DFT results

Within DFT-r2SCAN, the (0 0 1) surface plane of NaScTi7O16 in Pmm2, #25 (remark: may be polar) is found to have a specific surface energy of 0.5 J/m².

Within DFT-r2SCAN, the (1 0 3) surface plane of MgFe2As2 in P-4m2, #115 (remark: perhaps lowered by a distortion) is found to have a specific surface energy of 0.7 J/m².

Within DFT-r2SCAN, the (10-1) surface of Cu4B4TeSe7 in P1 (remark: perhaps lowered by a distortion) is found to have a specific surface energy of 0.4 J/m².

The (1 1 0) surface plane of orthorhombic MgSnN2 was studied in DFT-r2SCAN, where its specific surface energy equals 1.8 J/m².

Within DFT (LDA), the (1 1 0) surface plane of LiCd3 in Pm-3m, #221 is found to have a specific surface energy of 0.8 J/m².

Within r2SCAN+rVV10, the (01-15) surface of InSnSiAs in R3m (remark: may be polar) is found to have a specific surface energy of 1.0 J/m².

Within r2SCAN+rVV10, the (0 1 2) surface plane of PbSiF6 in P2/c, #13 is found to have a specific surface energy of 0.5 J/m².

Within DFT-r2SCAN, the (11-20) surface plane of W2Si3O12 in R-3c, #167 is found to have a specific surface energy of 1.1 J/m².

The (10-11) surface of Na12Sr2Ca(CN2)9 in P-3m1 was studied in DFT-r2SCAN (remark: may be polar), where its specific surface energy equals 0.8 J/m².

The (0 0 1) surface plane of CoNi in I41/amd, #141 was studied in DFT-r2SCAN, where its specific surface energy equals 2.5 J/m².

Within DFT-r2SCAN, the (1 1 0) surface plane of Cu2HgSiTe4 in Pmn21, #31 is found to have a specific surface energy of 0.2 J/m².

The (1 1 2) surface plane of Cs3CuZnTe2I2 in I-4m2, #119 was studied in DFT-r2SCAN, where its specific surface energy equals 0.2 J/m².